Simulation summary

At the DFT (r2SCAN) level, interstitial Co in zinc-blende AlP (F-43m) shows a nearest-neighbour distance d_NN of Co (neighbour: P), charge +2 of 2.35 Å, a nearest-neighbour distance d_NN of Co (neighbour: Al), charge +1 of 2.47 Å and a nearest-neighbour distance d_NN of Co (neighbour: P), charge 0 of 2.34 Å.